| formula | symmetry | system | method | hole effective mass (harmonic mean over directions) [mₑ] |
|---|---|---|---|---|
| Ga1 Na1 O6 Si2 | #15 | - | PBEsol | 2.961 |
| antimony selenide | #62 | ultrathin sheet, 2 layers thick | PBE+D3(BJ) | 0.800 |